{"formula": "Sb-doped MgZnO₂ (Pmc2₁) with 3.12% of the Zn sites replaced by Sb (6.6×10²⁰ cm⁻³)", "case": "ordered alloy host, neutral dopants in a periodic supercell, lattice fixed at undoped r2SCAN values, Cs site, without spin-orbit coupling", "xc": "TASK on r2SCAN geometries", "remark": "the same calculation in HSE06 missed its lab check; another form is close in energy, and other methods may prefer it", "a-axis optical mass m*_opt (undoped host, rigid bands, same electron concentration) [m_e]": 0.446, "rigid-band electron optical mass along [010] of the dopant-free host at the same carrier concentration [m_e]": 0.473, "c-axis electron conductivity mass of the pristine host under equivalent rigid-band n-type doping [m_e]": 0.458}